Calculated properties

| Formula | Symmetry | Case | Functional | Remark | Substitutional energy [eV] |
|---|---|---|---|---|---|
| PbSe | Cmcm | selenium-site tellurium, 1 in 12 | r2SCAN+rVV10 | doubtful: it includes the strain energy of another functional's geometry | 0.52 |
| Hf2Sn2S3Se5 | Pm | selenium-site tellurium (site 2 of 5), 1 in 10 | PBE+D3(BJ) | doubtful | 0.58 |
| PdPb2 | I4/mcm | Cu substituting for Pd, 1 in 8 | MACE-MPA-0 (machine-learned potential) | - | 0.93 |
| CsRb3H4 | Pm-3m | Ba substituting for Cs, 1 in 4 | LDA | doubtful: it includes the strain energy of another functional's geometry | -0.30 |
| Hf2TiCN2 | I4mm | W substituting for Ti, 1 in 5 | PBEsol | - | 3.06 |
| ordered AlAs0.75P0.25 | P-43m | aluminum-site nickel, 1 in 16 | PET-OMat-S (machine-learned potential) | - | 2.31 |
| ScGa2AlN4 | P-42m | gallium-site silicon, 1 in 8 | PBEsol | - | -0.14 |
| TaPt3S2Se6 | Pm | sulfur-site phosphorus (next to 2 Pt and 1 Ta), 1 in 6 | PET-OMat-S (machine-learned potential) | doubtful: it includes the strain energy of another functional's geometry | 0.84 |
| ordered Sn0.25Si0.75 | R-3m | tin-site aluminum, 1 in 8 | r²SCAN | - | -0.13 |
| InGaAl2O6 | R3 | aluminum-site germanium (site 2 of 2), 1 in 8 | PBE | - | 5.25 |
| K2As2SnS6 | P-3 | arsenic-site silicon, 1 in 6 | PBEsol | - | 0.35 |
| Cd4S3Se | Pmm2 | Al substituting for Cd (next to 4 S), 1 in 16 | r²SCAN | doubtful | -0.04 |